According to the study of a defect (r2SCAN, along one configuration coordinate), Ag on Zn's site in Zn2SnS4 (I-4) has a defect luminescence FWHM at 300 K of 0.29 eV and a Huang-Rhys factor of the defect of 8.4. According to the study of a defect (r2SCAN, along one configuration coordinate), a substitutional Li impurity at the Mg site in LaYMgTeSe₃ (Pnma, No. 62) has a defect luminescence FWHM at 300 K of 0.40 eV and a Huang-Rhys factor of the defect of 27.6. According to the study of a defect (r2SCAN+rVV10, along one configuration coordinate), a substitutional Li impurity at the Be site in wurtzite beryllium sulfide has a defect luminescence FWHM at 300 K of 0.39 eV and a Huang-Rhys factor of the defect of 5.1. According to the study of a defect (r2SCAN, along one configuration coordinate), a substitutional N impurity at the O site in Cu₇GaAl₆O₁₄ (R3̄, No. 148) has a defect luminescence FWHM at 300 K of 0.22 eV.